Simulation summary

crystal	symmetry	system	method	remark	result
a-InGaZnO (In:Ga:Zn = 3:2:1)	-	O atom (bonded to 2 In and 1 Ga; 3.00 Å from the defect) at an O vacancy holding one H (charge +1; as H on metal; the missing O was bonded to 3 In and 1 Ga; nearest metals In at 2.1 Å, In at 2.3 Å, In at 2.3 Å, Ga at 2.4 Å and Ga at 3.7 Å)	HSE06 on r²SCAN geometries	such values missed their lab check; a learned potential made the glass	oxygen-17 quadrupolar coupling C_Q 5.42 MHz
bcc W Σ3 (111)[1-10] symmetric tilt GB with Mg at the boundary	-	1.44 solute atoms per nm²	r2SCAN	this method missed its lab check	most negative segregation energy among the sites, from the most stable site in bulk W (negative = attractive) -0.77 eV
carbon	Fd-3m	W_C, charge +1, spin 1/2, about D2d symmetry, nucleus: W with 12 C at 1.86 to 2.60 Å, part of the defect and with the most spin	DD-PBE0 on HSE06 geometries	-	N↑ − N↓ in the atom's Voronoi cell 0.686 electrons
transition state of the gas-phase ligand exchange Co(EtCp)2 + AlH3 → CoH(EtCp) + AlH2(EtCp)	-	quartet path, step 1 of 2	ωB97X-D3(BJ)	-	magnitude of the imaginary vibrational frequency 55 1/cm; Hirshfeld fragment charge (first reactant) 0.26 e; total spin population on the atoms of the first reactant 2.99
reaction SiH3CH3* → CH3* + SiH3* on Si-terminated MnP-type RhSi(011) (axes b < a < c) precovered with 10.1 F per nm²	-	1.58 nm² cell	r²SCAN+rVV10//rev-vdW-DF2	the same calculation in rev-vdW-DF2 missed its lab check on clean surfaces' barriers; the surface itself rearranges; the layer rearranges into a lower form than its reference; the layer has a lower arrangement that the search missed; the saddle has no imaginary mode on a rigid slab; counts from the reactant's rearranged layer; the top may be too high, as its layer is in a higher form than the reactant's; may include a further rebuilding of the surface	activation energy from the adsorbed reactant 1.73 eV
diamond-cubic germanium	Fd-3m	As_Ge–Bi_Ge, net spin 1 μB at charge +1 and 0 μB at charge 0	HSE06	one charge is never the lowest (negative U); it has rearranged away from the named sites; from an extrapolated curve; such values missed their lab check	energy released on relaxing charge state +1 from the equilibrium geometry of charge state 0 to its own 0.59 eV; energy released on relaxing charge state 0 from the equilibrium geometry of charge state +1 to its own 0.68 eV
cubic boron nitride	-	Co_B, charge +1, spin 1/2, about Cs symmetry, nucleus: N with 3 B at 1.52 to 1.56 Å and 1 Co at 1.74 Å, 1.74 Å from the atom with the most spin	HSE06	-	principal component of A(¹⁴N) with the smallest absolute value 2.12 MHz; intermediate-magnitude principal value of the ¹⁴N hyperfine tensor 3.15 MHz; principal ¹⁴N hyperfine coupling constant of largest magnitude 27.0 MHz; core-polarization correction to the ¹⁴N Fermi-contact hyperfine coupling -6.67 MHz
Al diffusion along the coincidence interface of Cu(111) with Al-terminated wurtzite AlN(0001)	-	matched at 13:9 surface cells, rotated by 13.9°, AlN strained by -2.2% and -2.2%	r2SCAN	this method missed its lab check; an idealized interface	Em(Al_Cu–V_Cu) along [-101] 0.77 eV; Em(Al_Cu–V_Cu) along [1-21] 0.77 eV
ordered Mg0.125Zn0.875Se	F-43m	Cr_Mg, an ordered alloy	DD-RSH-CAM	less sure for a partly filled d or f shell; this method missed its lab check	(+1/0) donor level above the valence band 0.47 eV; (+1/0) donor level below the conduction band 2.73 eV; (0/−1) acceptor level above the valence band 2.99 eV; (0/−1) acceptor level below the conduction band 0.21 eV
Ge–O bond cleavage in Ge(OH)3-OGe(OH)3 (a cluster model of GeO2) by HF in aqueous solution	-	no further explicit waters, etchant at 1 mol/L, associative path	r²SCAN-D4/SMD//B3LYP-D4	this method missed its lab check	Gibbs free energy of association of the separated reactants into the reactant complex at 25 °C -6.3 kJ/mol; relative Gibbs energy of TS1 (Ge-F bond forming and H transfer, 25 °C, separated reactants taken as zero) 41.2 kJ/mol; ΔG(INT) vs. separated reactants (adduct, 25 °C) -16.8 kJ/mol; free energy of the second transition state (Ge–O bond breaking and hydrogen transfer) with respect to the isolated reactants at 25 °C 47.1 kJ/mol; G_rel of the product complex (25 °C, reference: infinitely separated reactants) -10.9 kJ/mol
HfCp(NMe2)3 adsorbed on fluorinated rutile SnO2(110), with 4.7 terminal F and 4.7 bridging F per nm²	-	coverage 0.78 per nm², intact	rev-vdW-DF2//r²SCAN+rVV10	not checked against measurements; the gap nearly closes, so it's sensitive to the cell and method; depends on the slab's thickness; at best metastable, as a reacted form is lower in r2SCAN+rVV10	binding energy to the surface (negative if bound) -2.06 eV
bixbyite indium(III) oxide	Ia-3	Ca_In, on the In site with 6 O neighbours at a mean 2.18 Å, net spin 1 μB at charge 0 and 0 μB at charge -1	HISS + one-dimensional multiphonon theory with HSE06 coupling	the same atoms are lower as another defect; such values missed their lab check badly, and real capture can be far faster	electron capture cross section by direct multiphonon emission at 300 K for the defect in charge state 0 3e-18 cm²
initially clean In0.5Ga0.5As(110) after adsorption of 8.2 Cl atoms per nm²	-	reaction HCl(g) → Cl(surface) + 1/2 H2(g), 1.46 nm² cell	r²SCAN+rVV10	this method missed its lab check on metals; a rebuilt layer, which a real surface needn't reach; the alloy is an ordered stand-in	mean reaction energy between zero coverage and this coverage -0.87 eV
tetragonal (P42/nmc) HfO2 with La on 12.5% of the cation sites and compensating vacancies on 3.12% of the O sites, the dopants filling adjacent cation planes in turn normal to the polar phase's a axis	-	stress-free, Hf28La4O62 cell	PBEsol	not checked against measurements; the tetragonal cell is distorted, and is tetragonal only on average	average ion-clamped dielectric constant ε∞ 5.10
SiH4 adsorbed on Ni/Si-terminated NiSi(111) precovered with 1.9 dmap per nm²	-	1.54 nm² cell, dmap: 1-dimethylamino-2-propoxide	optB88-vdW//rev-vdW-DF2	the same calculation in rev-vdW-DF2 missed its lab check on clean surfaces; an adsorbed state may be short-lived; the layer has a lower arrangement that the search missed; the clean surface's cell may differ in width; it binds differently on the clean surface	adsorption energy penalty vs. the clean surface (positive = weaker binding) -0.10 eV
non-crystalline Al2O3 bearing 7.2 fluorine atoms per nm²	-	etch step *AlF2 + *O + HF(g) + H2O(g) → *AlF2-F + *O-H + H2O(g), where F is shared with Al (HF splitting its H-F bond over AlF2 and O, with H2O as the proton's relay), at a site with one Al that starts bonded to F at 1.65, F at 1.72, O at 1.79 and O at 1.82 Å, 1.11 nm² cell	r²SCAN+rVV10	one patch of a glass that a learned potential made; one site of one small amorphous model; other bonds change too; the surface is metastable, as it has a lower form	length of the new aluminum–fluorine bond in the reaction product 1.76 Å; length of the new oxygen–hydrogen bond in the reaction product 0.98 Å
Ge–Si bond cleavage in Ge(SiH3)(OH)2-SiH3 (a cluster model of SiGe) by OH⁻ in aqueous solution	-	2 further explicit waters, etchant at 1 mol/L, associative path	ωB97M-V/C-PCM//B3LYP-D4	this method missed its lab check; ωB97M-V's barriers for Ge and SiGe are far above those from measured etch rates	activation free energy at 25 °C (largest rise from the reactants or any earlier minimum) 50.7 kJ/mol; log10 of the pseudo-first-order Eyring rate constant per bond in s⁻¹ at 25 °C and 1 mol/L etchant 3.9
H elimination from adsorbed SiH2Cl2 to adsorbed SiHCl2 on Si-terminated PtSi(011) (lattice axes b < a < c) carrying 17.7 Pt/nm²	-	1.58 nm² cell	rev-vdW-DF2	not checked against measurements; an adsorbed state may be short-lived; it may split as it lands	reaction energy at infinite separation of the adsorbed species -1.29 eV
Ru(chd)(CO)3 adsorbed on Ru(10-15)	-	chd: 1,3-cyclohexadiene	RPBE//rev-vdW-DF2	the same calculation in rev-vdW-DF2 missed its lab check on binding energies; some starts fell apart, so it may be short-lived	Gibbs free energy change on adsorption (harmonic) at 200 °C and 10 Pa -0.44 eV; Gibbs free energy change on adsorption (harmonic) at 300 °C and 10 Pa -0.12 eV; Gibbs free energy change on adsorption (harmonic) at 400 °C and 10 Pa 0.19 eV
gas-phase protolysis TaH3Cp2 + CH3OH → TaH2(CH3O)Cp2 + H2	-	-	ωB97X-D3(BJ)	-	reacting Ta-H bond length in reactant 1 1.77 Å; Ta–H Mayer bond order in the first reactant (reacting bond) 0.92; Ta partial charge in the first reactant (Hirshfeld scheme) 0.25 e; H–O bond length (reacting bond, second reactant) 0.96 Å; MBO(H–O) for the reacting bond in the second reactant 0.98
wurtzite GaN	P63mc	Cd on Ga's site next to Mg on Ga's site, net spin 2 μB at charge 0 and 1 μB at charge -1	DD-r²SCAN	such values missed their lab check	ħω_eff, charge state q = 0, along the 0/-1 configuration coordinate 29 meV; energy released on relaxing charge state -1 from the equilibrium geometry of charge state 0 to its own 0.44 eV; Huang–Rhys factor on the q = -1 potential energy surface, starting from the q = 0 structure 9.7; ħω_eff, charge state q = -1, along the 0/-1 configuration coordinate 37 meV; FWHM at 0 K of the luminescence from electron capture by a centre of charge 0 0.38 eV
pristine Si(100) in the p(2×2) asymmetric-dimer structure	-	one impact of a neutral 25 eV Ar atom, incident at 55° from the normal, on a line that passes 0.80 Å from Si at the top and 1.31 Å from Si 1.4 Å below the top, slab at 0 K, at the moment of the greatest force on the projectile	PBEsol on r²SCAN geometries	not checked against measurements; one trajectory, not a mean	E_pot − E_pot(slab at rest, projectile at ∞) 6.56 eV
bare WC(0001), ending in W	-	ordered monolayer of the carboxylic acid C9H18O2 (R-COOH → RCOO* + ½ H2, R = octyl), 4.55 molecules per nm², 1 per cell	rev-vdW-DF2	not checked against measurements; a carboxylate has bent over, and binds through its carbon too	SAM formation energy per molecule vs the unfunctionalized surface and gas-phase precursor (negative if exothermic) -2.63 eV; monolayer formation energy per unit area from the uncoated surface and the gas (negative if favourable) -12.0 eV/nm²
(0001) face of low quartz (α-SiO2), terminated by geminal silanols at 9.7 per nm²	-	C atom (in a molecule with no bond to the surface; bonded to H, O and 2 C) of intact adsorbed iPrOH, coverage 0.70 per nm²	PBEsol ΔSCF on r²SCAN+rVV10 geometries	its lab check passed, but had no case like this	binding energy Eb of the carbon 1s level with respect to the vacuum level of the surface without adsorbates (calibrated to one measured line) 292.05 eV
elementary step Mo((CH3)3CN)2(N(CH3)2)2(ads) → Mo((CH3)3CN)2(N(CH3)2)(ads) + N(CH3)2(ads) on NH-precovered Mo(321) (9.0 NH nm⁻²)	-	1.67 nm² cell	harmonic transition-state theory on optB88-vdW//rev-vdW-DF2	the same calculation in rev-vdW-DF2 missed its lab check on clean surfaces' barriers; the layer rearranges into a higher form than its reference, and a lower one may exist; it may split as it lands; the search may have missed a lower arrangement of the layer; may be too fast, as any rise to the separated fragments isn't counted	log10 of the forward rate constant in s⁻¹ at 200 °C 9.7; log10 of the forward rate constant in s⁻¹ at 300 °C 10.3; log10 of the forward rate constant in s⁻¹ at 400 °C 10.7
clean CuO(111) slab	-	reaction CuCl2* + TMEDA(g) → CuCl2(TMEDA)* (TMEDA = tetramethylethylenediamine) at a top Cu atom (originally bonded to 3 O), 1.39 nm² cell	r²SCAN+rVV10	not checked against measurements; a state may be metastable; another spin state is close in energy; r2SCAN+rVV10 distorts this crystal's cell	reaction energy for uptake of the ligand -1.05 eV
the second transition state in the aqueous cleavage of the B-O bond of BF2-OSi(OH)3 (a cluster model of borosilicate glass) by F⁻	-	3 further explicit waters, etchant at 1 mol/L, associative path; at this point: B-F forms, B-O breaks and H transfer	ωB97M-V/SMD//B3LYP-D4	the vibrations don't confirm a saddle	WBI of the B–O bond to the leaving group 0.06; IAO charge on the central B atom 1.14 e; IAO partial charge of the leaving oxygen atom -0.94 e
Ru substituted for Si at the (211) twin boundary of C11b-type WSi2	-	one solute atom per 0.85 nm²	r2SCAN	not checked against measurements	Rice-Wang change in work of separation per solute atom, solute at its most stable site on either fracture surface (negative if embrittling) -0.03 eV; change in work of separation per area, solute in the most favourable surface site on either side of the fracture -0.01 J/m2; E_seg^FS (substitutional in bulk WSi2 → lowest-energy site on either fracture surface, negative = bound) -2.83 eV
aqueous cleavage of the Si-O bond of Si(C(CH3)3)(OH)2-OSiH3 (a cluster model of a low-k film or a silane's monolayer) by acid hydrolysis with H3O⁺	-	3 further explicit waters, etchant at 1 mol/L, associative path	ωB97M-V/SMD//B3LYP-D4	this method missed its lab check; in ωB97M-V/SMD it lies below a neighboring minimum, so is no barrier from that side; probably too high, as the hydronium must stay beside the bond	ΔG(isolated reactants → transition state 2) for cleavage of the Si–O bond at 25 °C 94.3 kJ/mol
t-phase HfO2 (space group P42/nmc) with 6.25 cation% Sn	-	clamped to the polar phase's (001) plane at 0% biaxial strain, in its own lowest orientation, one quasi-random Hf30Sn2O64 cell	r²SCAN+rVV10	not checked against measurements; the tetragonal cell is distorted, and is tetragonal only on average	pseudocubic short-axis length 5.015 Å; second-longest pseudocubic lattice parameter 5.081 Å; largest of the three pseudocubic cell lengths 5.235 Å
scandium trialuminide	Pm-3m	randomly distributed P_Al substitutional defects, 12.0 per 100 lattice sites, or 16% of the Al sites, atoms at rest, averaged over directions	PBEsol + Kubo-Greenwood	-	ρ0 80.6 μΩ cm; ρ_res/c (c = defect concentration) 6.7 μΩ cm per % of sites
V_O–N complex near the a-HfO2/a-InGa3Zn2O8 interface	-	1.4 Å into the amorphous InGa3Zn2O8 from interface 1	TASK	one site in one model; a metastable level in HSE06; the glass itself may hold the carrier; the defect moves or rebonds away from this site; a nearby site is lower; a lower state of another sort isn't counted; includes a wider rearrangement of the stack; an unsure charge correction; the same calculation in HSE06 missed its lab check	ε(+3/+2) − E_VBM, a-InGa3Zn2O8 2.55 eV